Q: What does r²SCAN give for NaAs₃Te₂ (space group P3̄m1, No. 164)?
A: The total magnetic moment per atom is 0.0 μ_B/atom.

Task: estimate the r²SCAN result for Au₃Bi (space group Pm3̄n, No. 223).
Answer: V/N 21 A^3/atom